First-principles data

compound	space group	case	method	remark	result
antifluorite Li2S	Fm-3m	(110) surface, 4.0 Å film	DFT-PBEsol	-	electron affinity 1.79 eV
Ge₈S₃Se₃Te₂	Cm, monoclinic	2D sheet, 1-layer	HISS	doubtful	electron affinity 3.33 eV
Eu2PBr	R-3m	(11-20) surface, 8.4 Å film	DFT-PBEsol	-	surface energy 0.87 J/m2
W₃Nb₂Si₃C₈	P3m1, trigonal	indium at the niobium position (site 1 of 2), dopant: In, 25%	DFT-PBEsol	-	density of states within about 0.4 eV of the Fermi level 0.425 states/eV per atom
La6C2BiSb	Fm-3m	-	SOGGA	-	formation energy -0.53 eV/atom
PtNiLa₂O₆	P2₁/c, monoclinic	-	HSE12s	-	magnetic moment 0.20 μB/atom
Ga₅AlAgSr	P4mm, tetragonal	-	r2SCAN+SOC	-	density of states within about 0.4 eV of the Fermi level 0.270 states/eV per atom
SnAl₃Cu₁₂	P6̄m2, hexagonal	-	DFT-r2SCAN	-	density of states within about 0.4 eV of the Fermi level 0.274 states/eV per atom
Ga₃Pd₂Ca₃Ge(101̄0) surface	P6̄2m, hexagonal	t_film = 18.8 Å	HSE12	-	computed band gap 0.00 eV
ZnRh₂Sr	-	thin film exposing the (112̄0) face, around 11 Å in thickness, indices relative to the ordered structure's axes	DFT (LDA)	-	density of states within about 0.2 eV of the Fermi level 0.988 states/eV per atom
AlIn₆P₅Sb₂	P1, triclinic	germanium at the antimony position (site 1 of 2), site fraction 1/4	SevenNet-l3i5 (machine-learned potential)	-	substitution energy 0.37 eV
Mg2Y2Cu	Ibam	(110) surface, 11.5 Å film	WC	-	density of states within about 0.2 eV of the Fermi level 1.124 states/eV per atom